Calculated properties

Ru substituting for one Al atom at a depth of 2.1 Å in Al/Ru-terminated RuAl(110)
functional: rev-vdW-DF2
remark: magnetic, but relaxed without spin
height of Ru above the clean surface's top atoms: -1.92 Å
displacement of Ru from the lattice site: 0.20 Å
distance from Ru to the nearest Ru: 2.52 Å
distance from Ru to the nearest Al: 2.85 Å
Bader charge of Ru: -0.08 e
largest displacement of a host atom: 0.13 Å